Computed values

amorphous Ga-Zn oxide (Ga:Zn = 1:5), Zn atom (neighbours O at 1.94, 1.94 and 2.02 Å; nearest metal Zn at 2.72 Å; 1.81 Å from the defect) with the most spin in its sphere at an O vacancy (charge +1; the missing O was bonded to 4 Zn; nearest metals Zn at 1.8 Å, Zn at 2.0 Å, Zn at 2.2 Å, Zn at 2.7 Å and Zn at 3.6 Å); LAK on r²SCAN geometries (remark: a learned potential made the glass; this form is never the stable one in HSE06); spin-up minus spin-down s-electron count in the atomic PAW sphere 0.050 electrons; p component of the local spin magnetization in the PAW sphere 0.057 electrons; net spin of d character in the atom's projector augmented-wave sphere 0.002 electrons
underdense amorphous InGaZnO<sub>4</sub> of density 5.53 g/cm³, Ga atom (neighbours O at 1.83, 1.83 and 1.88 Å; nearest metal Ga at 2.64 Å; 4.57 Å from the defect) with the most spin in its sphere at an O vacancy holding one H (charge 0; as H on metal; the missing O was bonded to 1 In and 2 Ga; nearest metals Ga at 1.6 Å, In at 2.1 Å, Ga at 2.4 Å, In at 3.5 Å and Zn at 3.5 Å); LAK on r²SCAN geometries (remark: a learned potential made the glass; this form is never the stable one in HSE06); spin-up minus spin-down s-electron count in the atomic PAW sphere 0.072 electrons; p component of the local spin magnetization in the PAW sphere 0.093 electrons; net spin of d character in the atom's projector augmented-wave sphere 0.009 electrons
amorphous In-Ga-Zn oxide (In:Ga:Zn = 2:1:1), H atom (neighbours Ga at 1.90 Å (which has 5 O); nearest O at 2.36 and 2.55 Å) with the most spin in its sphere at interstitial H (charge 0; as H on metal; nearest metals Ga at 1.9 Å, Zn at 2.6 Å, Ga at 2.7 Å, Ga at 2.8 Å and In at 2.9 Å); r²SCAN (remark: a learned potential made the glass; this form is never the stable one in HSE06); spin-up minus spin-down s-electron count in the atomic PAW sphere 0.294 electrons
amorphous In-Ga-Zn-O (In:Ga:Zn = 1:2:1), O atom (neighbours Ga at 1.84 Å (which has 3 O), Zn at 2.11 Å (5 O), In at 2.17 Å (5 O), In at 2.35 Å (5 O); 2.35 Å from the defect) at an O vacancy (charge +1; the missing O was bonded to 1 In, 2 Ga and 1 Zn; nearest metals Ga at 1.9 Å, Zn at 2.0 Å, In at 2.3 Å, Ga at 2.5 Å and Ga at 3.1 Å); HSE06 on r²SCAN geometries (remark: a learned potential made the glass; this form is never the stable one in HSE06); spin-up minus spin-down s-electron count in the atomic PAW sphere 0.008 electrons; p component of the local spin magnetization in the PAW sphere 0.071 electrons